Compound, Space group, System, Theory, Remark, Formation energy [eV/atom], measured
Pd2NiSn2, I41/amd, -, DFT (PBE), -, -0.32, -
ScTaPd2Si2, R3m, -, DFT (PBE), -, -0.58, -
NiPt₂Co, Pmmm, -, DFT (PBE), -, -0.10, -
MgSr₂Ge₂O₇ melilite, -, -, PBE+D3(BJ), doubtful: it includes the strain energy of another functional's geometry, -2.44, -
VMoCo₂Sb₄, P6̄m2, -, PET-OMat-S (machine-learned potential), -, 0.03, -
TiWO₄, Cmmm, -, DFT (PBE), -, -2.42, -
Sr₃P₂As₄Cl₄, P3m1, -, rev-vdW-DF2, -, -0.89, -
ScGa3O6, Cm, -, DFT (PBE), doubtful: it includes the strain energy of another functional's geometry, -2.14, -
Nb₅TaC₆, P6̄m2, -, r2SCAN meta-GGA, -, -0.27, -
Sc₂YLaO₆, P3̄m1, -, DFT-LDA, -, -3.88, -
HgCdSeTe, R3m, -, PBE+D3, -, -0.39, -
BiTiSc₂O₆, R3, -, MACE-MPA-0 (machine-learned potential), -, -2.91, -
VHfCu₂O₄, P4/mmm, -, LAK, doubtful: it includes the strain energy of another functional's geometry, -1.84, -
NiFeSi₄, P4/mmm, -, PET-OMat-S (machine-learned potential), -, -0.36, -
PbZn5Se3Te3, P3m1, -, r²SCAN+rVV10, -, -0.56, -
1T-cobalt ditelluride, -, -, MACE-MPA-0 (machine-learned potential), doubtful: it includes the strain energy of another functional's geometry, -0.22, "CoTe2 (Pnnm): formation enthalpy = -19.5 kcal/mol (measured at 603-723 K, corrected to 298 K with estimated heat capacity change, emf cell)"
ZrAs (zirconium monoarsenide), P6₃/mmc, NiAs-type starting geometry, DFT (PBEsol), -, -1.14, -
PdPtGeSi, Pm, -, r2SCAN meta-GGA, -, -0.52, -
Zn₃Cs₂N₂S, P6/mmm, -, PBE+D3, doubtful: it includes the strain energy of another functional's geometry, -0.12, -
CdZrF₆ (cadmium hexafluorozirconate), R3̄m, -, SevenNet-l3i5 (machine-learned potential), -, -2.70, -
Al2NP, P3m1, -, r2SCAN meta-GGA, -, -0.81, -
IrMo, P6̄m2, -, DFT-LDA, -, -0.22, -
Cs5RbCl6, P-3m1, -, DFT-LDA, doubtful: it includes the strain energy of another functional's geometry, -2.14, -
SnZrSr₂O₆, C2/m, -, SevenNet-0+D3(BJ) (machine-learned potential), -, -2.89, -
NbHfCaKO₆, F4̄3m, -, DFT (PBEsol), -, -2.97, -
Sm3Co2Si3, Cmcm, -, DFT (PBE), -, -0.66, -
GeSi5C5Sn, Cm, -, DFT (PBEsol), -, 0.24, -
LuGaO₃, P6₃/mmc, -, DFT (PBE), -, -2.27, -
2H-CdI2, P-3m1, -, r²SCAN+D4, doubtful: it includes the strain energy of another functional's geometry, -0.94, formation enthalpy = -204 kJ/mol (CdI2 type)
ordered GaAs₀.₅Sb₀.₅, P3m1, -, WC, -, -0.19, -
GaNbP, P6̄2m, -, DFT (PBEsol), -, -0.37, -
Ga₂In₄AsSb₅, P3m1, -, DFT (PBEsol), -, -0.08, -